MgIn2IrO6 (R3); r²SCAN; electron density of states mass: 9.5 m_e; effective density of conduction states at 300 K: 7.4e+20 per cm³; distance to the next conduction band of its spin: 1.01 eV; hole mass: 2.9 m_e; hole density of states mass: 4.4 m_e; effective density of valence states at 300 K: 2.3e+20 per cm³
monoclinic SiAsS3 (C2/m, no. 12); r2SCAN+rVV10; electron density of states mass: 1.5 m_e; effective density of conduction states at 300 K: 4.7e+19 per cm³; distance to the next conduction band: 0.03 eV; hole mass: 1.3 m_e; hole density of states mass: 2.7 m_e; effective density of valence states at 300 K: 1.1e+20 per cm³
monazite-(Nd) (NdPO4); r²SCAN; electron density of states mass: 1.8 m_e; effective density of conduction states at 300 K: 6e+19 per cm³; distance to the next conduction band: 0.00 eV; hole mass: 4.4 m_e; hole density of states mass: 4.8 m_e; effective density of valence states at 300 K: 2.6e+20 per cm³
monoclinic Mn2VO5 (manganese vanadium oxide) (C2/c, no. 15); r2SCAN+U; electron density of states mass: 1.3 m_e; effective density of conduction states at 300 K: 3.6e+19 per cm³; distance to the next conduction band of its spin: 1.32 eV; hole mass: 3.0 m_e; hole density of states mass: 5.4 m_e; effective density of valence states at 300 K: 3.2e+20 per cm³
tetragonal BaYSe2F (P4/mmm, no. 123); r2SCAN+rVV10; electron density of states mass: 0.47 m_e; effective density of conduction states at 300 K: 8.1e+18 per cm³; distance to the next conduction band: 0.32 eV; hole mass: 0.51 m_e; hole density of states mass: 0.62 m_e; effective density of valence states at 300 K: 1.2e+19 per cm³
monoclinic Na3NiCr2S6 (sodium nickel chromium sulfide) (C2/m, no. 12); r²SCAN; electron density of states mass: 7.7 m_e; effective density of conduction states at 300 K: 5.3e+20 per cm³; distance to the next conduction band of its spin: 0.63 eV; hole mass: 2.2 m_e; hole density of states mass: 2.8 m_e; effective density of valence states at 300 K: 1.2e+20 per cm³
trigonal Cs3Bi2F9 (cesium bismuth fluoride) (P321, no. 150); r²SCAN; electron density of states mass: 6.8 m_e; effective density of conduction states at 300 K: 4.5e+20 per cm³; distance to the next conduction band: 0.01 eV; hole mass: 1.5 m_e; hole density of states mass: 1.7 m_e; effective density of valence states at 300 K: 5.6e+19 per cm³
monoclinic C18H30Ni2O24Zn (C2, no. 5); r2SCAN+U+rVV10; electron density of states mass: 15 m_e; effective density of conduction states at 300 K: 1.5e+21 per cm³; distance to the next conduction band of its spin: 0.00 eV; distance to the conduction bottom of the other spin: 0.00 eV; hole mass: 36 m_e; hole density of states mass: 11 m_e